* barium neodymium yttrium oxide (Ba3Nd2Y2O9) (R32): r2SCAN meta-GGA (remark: 4f moments left out) magnetization M 0.00 μB per atom
* yttrium gallium sulfide (YGaS2) (R3m): HSE06 hybrid DFT computed band gap Eg 1.80 eV
* Sc3Hg3CN (P3m1): r2SCAN+rVV10 enthalpy of formation -0.90 eV atom⁻¹
* Mo3O6(BO3)2 (Cm): r2SCAN meta-GGA magnetization M 0.00 μB per atom
* SrIr3Al2 (P6/mmm): r2SCAN meta-GGA mass density 11.28 g/cc, E_hull (compound itself excluded from the hull) 105 meV/atom, atomization energy per atom 5.76 eV atom⁻¹, density of states at the Fermi level 0.54 per eV per atom
* lutetium zirconium fluoride (LuZrF7) (P21): HSE06 hybrid DFT computed smallest valence-to-conduction band separation at the same k-point 8.39 eV
* barium indium telluride (BaIn2Te4) (Cccm): r2SCAN+rVV10 m*_DOS,e 0.28 m_0, minimum directional electron effective mass 0.26 m_0, maximum directional electron effective mass 0.32 m_0, interband spacing to the next-higher band at the electron band edge 1.16 eV, valence-band DOS effective mass 1.67 m_0, hole effective mass in the lightest direction 0.65 m_0
* cotunnite-type SnCl2 (Pnma): the Bethe-Salpeter equation (on r2SCAN's bands) total oscillator strength of the lowest bright exciton 1.24 per nm³, singlet–triplet exchange splitting of the lowest exciton 395.5 meV, BSE-calculated electron–hole binding energy of the lowest-lying spin-singlet exciton 0.519 eV, energy offset ΔE of the lowest optically bright exciton from the lowest singlet state 106 meV